Calculated properties

a Ga dangling bond (backed by two As and one O) with added Br near the interface of Al2O3 on cation-terminated In0.5Ga0.5As(001), 0.4 Å into the In0.5Ga0.5As from interface 1, the upper cation-terminated (001) face of In0.5Ga0.5As against Al2O3
functional: HSE06
remark: one site in one model; the site was built around H, so may be tight; a lower structure may be missing; not checked against measurements
binding energy (positive if bound) relative to a free Br atom (charge 0 before and after): 3.31 eV
binding energy (positive if bound) relative to a free Br atom (Fermi level at the VBM of In0.5Ga0.5As): 2.46 eV
binding energy (positive if bound) relative to a free Br atom (Fermi level at mid-gap of In0.5Ga0.5As): 2.72 eV
binding energy (positive if bound) relative to a free Br atom (Fermi level at the CBM of In0.5Ga0.5As): 2.98 eV